Simulation summary

Calculations on neutral antisite tellurium on the antimony sublattice in Ba<sub>4</sub>SbTe<sub>2</sub>Br (I4/mmm) (40-site supercell, all Δμ = 0 relative to the elemental phases) with AM05 (remark: doubtful) yield a defect formation enthalpy ΔH<sub>f</sub> of -0.7 eV.
With DFT-r2SCAN, we obtain for a neutral missing boron atom in LiCa<sub>4</sub>B<sub>3</sub>N<sub>6</sub> (Im-3m) (28-site supercell, all Δμ = 0 relative to the elemental phases) a defect formation enthalpy ΔH<sub>f</sub> of 5.2 eV.
With r2SCAN+D3(BJ)-ATM+SOC, we obtain for a neutral Y interstitial in CaYSeS (R3m) (28-atom cell, from the pure elements) (remark: doubtful: it includes the strain energy of another functional's geometry) a defect formation enthalpy ΔH<sub>f</sub> of 5.3 eV.
Calculations on a neutral missing indium atom (site 5 of 5) in In<sub>4</sub>As<sub>3</sub>Sb (P1) (32-site supercell, all Δμ = 0 relative to the elemental phases) with DFT (LDA) (remark: doubtful: it includes the strain energy of another functional's geometry) yield a defect formation enthalpy ΔH<sub>f</sub> of 3.6 eV.
Calculations on neutral antisite gold on the nickel sublattice (next to 2 Au, 4 Ni and 6 Zn) in Ni<sub>6</sub>AuZn<sub>5</sub> (P2/m) (24-site supercell, all Δμ = 0 relative to the elemental phases) with DFT-HSE06 (remark: doubtful: it includes the strain energy of another functional's geometry) yield a defect formation enthalpy ΔH<sub>f</sub> of 0.5 eV.
With DFT-HSE06, we obtain for a neutral missing selenium atom (next to 1 Cd and 3 Hg) in MgCdHg<sub>6</sub>Se<sub>8</sub> (Amm2) (32-site supercell, all Δμ = 0 relative to the elemental phases) (remark: doubtful: it includes the strain energy of another functional's geometry) a defect formation enthalpy ΔH<sub>f</sub> of 1.8 eV.
With DFT-r2SCAN, we obtain for a neutral missing niobium atom in K<sub>2</sub>NbRuO<sub>6</sub> (Fm-3m) (40-site supercell, all Δμ = 0 relative to the elemental phases) (remark: doubtful) a defect formation enthalpy ΔH<sub>f</sub> of 10.5 eV.
Calculations on a neutral missing aluminum atom (site 2 of 2) in Sc<sub>12</sub>GaAl<sub>3</sub> (P4/mmm) (32-site supercell, all Δμ = 0 relative to the elemental phases) with PET-MAD-S 1.6 (machine-learned potential) yield a defect formation enthalpy ΔH<sub>f</sub> of 2.9 eV.
Calculations on a neutral missing oxygen atom (site 6 of 12) in PbBi<sub>3</sub>Fe<sub>3</sub>TiO<sub>12</sub> (P1) (40-site supercell, all Δμ = 0 relative to the elemental phases) with DFT-r2SCAN (remark: not the ground state) yield a defect formation enthalpy ΔH<sub>f</sub> of 3.4 eV.
Calculations on a neutral missing sulfur atom (site 4 of 7) in a sheet of Hf<sub>4</sub>S<sub>7</sub>Se (36-site supercell, all Δμ = 0 relative to the elemental phases) with DFT-PBEsol (remark: doubtful) yield a defect formation enthalpy ΔH<sub>f</sub> of 3.3 eV.
Calculations on neutral antisite sulfur on the titanium sublattice in a sheet of TiS<sub>3</sub> (32-atom supercell, Ti-rich conditions) with rev-vdW-DF2 (remark: doubtful: it includes the strain energy of another functional's geometry) yield a defect formation enthalpy ΔH<sub>f</sub> of 8.0 eV.
With PET-MAD-S 1.6 (machine-learned potential), we obtain for a neutral Ag-on-Pd antisite in La3Pd2Ag (R-3c) (24-atom cell, from the pure elements) a defect formation enthalpy ΔH<sub>f</sub> of 1.3 eV.
With DFT-PBEsol, we obtain for a neutral missing gallium atom (next to 4 P) in Ga<sub>5</sub>AlN<sub>3</sub>P<sub>3</sub> (Cm) (36-site supercell, all Δμ = 0 relative to the elemental phases) a defect formation enthalpy ΔH<sub>f</sub> of 2.2 eV.
With MACE-MPA-0 (machine-learned potential), we obtain for a neutral missing yttrium atom in CaY<sub>6</sub>Se<sub>8</sub> (Fm-3m) (60-site supercell, all Δμ = 0 relative to the elemental phases) a defect formation enthalpy ΔH<sub>f</sub> of 1.5 eV.
Calculations on a neutral oxygen interstitial in RuRh<sub>7</sub> (Fm-3m) (32-atom supercell, Rh-rich conditions) with SCAN (remark: doubtful: it includes the strain energy of another functional's geometry) yield a defect formation enthalpy ΔH<sub>f</sub> of 0.6 eV.
With SOGGA11, we obtain for neutral antisite aluminum on the barium sublattice in BaAu<sub>2</sub>GaAl (I-4m2) (25-site supercell, all Δμ = 0 relative to the elemental phases) (remark: doubtful: it includes the strain energy of another functional's geometry) a defect formation enthalpy ΔH<sub>f</sub> of 2.5 eV.
With r2SCAN+SOC, we obtain for a neutral missing lanthanum atom in La<sub>2</sub>PtPd<sub>5</sub> (Pbam) (32-site supercell, all Δμ = 0 relative to the elemental phases) (remark: doubtful: it includes the strain energy of another functional's geometry) a defect formation enthalpy ΔH<sub>f</sub> of 5.2 eV.
With MACE-MPA-0 (machine-learned potential), we obtain for neutral antisite titanium on the aluminum sublattice in Ti<sub>2</sub>IrCo<sub>2</sub>PtAl<sub>2</sub> (P-4m2) (32-site supercell, all Δμ = 0 relative to the elemental phases) (remark: doubtful: it relaxed to a cell whose proportions differ from the given one's by over 8%) a defect formation enthalpy ΔH<sub>f</sub> of 0.8 eV.
Calculations on a neutral missing boron atom in Hf<sub>2</sub>Co<sub>6</sub>B (P4/mmm) (36-site supercell, all Δμ = 0 relative to the elemental phases) with MACE-MPA-0 (machine-learned potential) yield a defect formation enthalpy ΔH<sub>f</sub> of 1.1 eV.
Calculations on a neutral C interstitial in Fe6ZnInN2 (Fm-3m) (40-atom cell, from the pure elements) with DFT-r2SCAN (remark: doubtful: it includes the strain energy of another functional's geometry) yield a defect formation enthalpy ΔH<sub>f</sub> of 2.9 eV.
Calculations on a neutral Zr-on-Ge antisite in Zr5Ge2Sb (Fmmm) (32-atom cell, from the pure elements) with DFT-r2SCAN yield a defect formation enthalpy ΔH<sub>f</sub> of 3.3 eV.
With DFT-HSE06, we obtain for a neutral missing rubidium atom in Rb<sub>2</sub>KCu<sub>3</sub>As<sub>2</sub> (R-3m) (32-site supercell, all Δμ = 0 relative to the elemental phases) (remark: doubtful: it includes the strain energy of another functional's geometry) a defect formation enthalpy ΔH<sub>f</sub> of 1.7 eV.
With r2SCAN+D3(BJ), we obtain for a neutral missing sulfur atom (site 2 of 9) in Hf<sub>3</sub>Zr<sub>2</sub>S<sub>9</sub>Se (P3m1) (45-site supercell, all Δμ = 0 relative to the elemental phases) a defect formation enthalpy ΔH<sub>f</sub> of 3.9 eV.
With rSCAN, we obtain for neutral antisite aluminum on the molybdenum sublattice in W<sub>3</sub>Mo<sub>3</sub>Al<sub>2</sub> (R32) (32-site supercell, all Δμ = 0 relative to the elemental phases) (remark: doubtful: it includes the strain energy of another functional's geometry) a defect formation enthalpy ΔH<sub>f</sub> of 1.0 eV.